* NiCl₂ (101̄4) surface, ligand transfer Cl* + SiI(CH3)3 → I* + SiCl(CH3)3, which hands I to a top Ni atom (originally bonded to 5 Cl), A = 1.44 nm² per surface cell: r²SCAN+rVV10 length of the new I-Ni bond in the product 2.60 Å